BaYB12 (Fm-3m) / r2SCAN / 5d-projected local density of states at the Fermi level per eV per barium atom 0.097 / 4d-projected local density of states at the Fermi level per eV per yttrium atom 0.38 / 2p-projected local density of states at the Fermi level per eV per boron atom 0.038
cubic Al1 Fe1 Ru1 Si1 (F$\bar{4}$3m) / r2SCAN / 3d-projected local density of states at the Fermi level per eV per iron atom 1.43 / 4d-projected local density of states at the Fermi level per eV per ruthenium atom 0.61 / 3p-projected local density of states at the Fermi level per eV per aluminum atom 0.10 / 3p-projected local density of states at the Fermi level per eV per silicon atom 0.089
CaYSi3 (Cmcm) / r2SCAN / 3d-projected local density of states at the Fermi level per eV per calcium atom 0.58 / 4d-projected local density of states at the Fermi level per eV per yttrium atom 0.61 / 3p-projected local density of states at the Fermi level per eV per silicon atom 0.33
tetragonal Al1 Sb4 Sr4 (P4$_2$/nmc) / r2SCAN+rVV10 / 4d-projected local density of states at the Fermi level per eV per strontium atom 0.19 / 3p-projected local density of states at the Fermi level per eV per aluminum atom 0.010 / 5s-projected local density of states at the Fermi level per eV per antimony atom 0.005 / 5p-projected local density of states at the Fermi level per eV per antimony atom 0.96
tetragonal Ag1 Pd12 Zr3 (P4/mmm) / r2SCAN / 4d-projected local density of states at the Fermi level per eV per zirconium atom 0.27 / 4d-projected local density of states at the Fermi level per eV per palladium atom 0.18 / 4d-projected local density of states at the Fermi level per eV per silver atom 0.11
hexagonal Ca1 In3 (P6$_3$/mmc) / r2SCAN / 3d-projected local density of states at the Fermi level per eV per calcium atom 0.32 / 5s-projected local density of states at the Fermi level per eV per indium atom 0.077 / 5p-projected local density of states at the Fermi level per eV per indium atom 0.30
tetragonal B2 Co5 Fe2 Si1 (P4/mbm) / r2SCAN / 3d-projected local density of states at the Fermi level per eV per iron atom 0.21 / 3d-projected local density of states at the Fermi level per eV per cobalt atom 0.29 / 3p-projected local density of states at the Fermi level per eV per silicon atom 0.14 / 2p-projected local density of states at the Fermi level per eV per boron atom 0.17
Ni5PdZn6 (Cmmm) / r2SCAN / 3d-projected local density of states at the Fermi level per eV per nickel atom 0.30 / 4d-projected local density of states at the Fermi level per eV per palladium atom 0.10 / 3d-projected local density of states at the Fermi level per eV per zinc atom 0.009